Calculated properties

## Ge(100)-(2×1), with one I on each dimer atom, etch step (*Ge)2(*GeI)GeI + Br(g) → (*Ge)2GeIBr + *GeI• (Br• breaking the Ge-Ge dimer bond), 1.28 nm² cell
r2SCAN+rVV10 results
remark: a ligand bridges two atoms, which the equation doesn't show; its electronic state is in doubt
length of the new Ge-Br bond in the product: 2.31 Å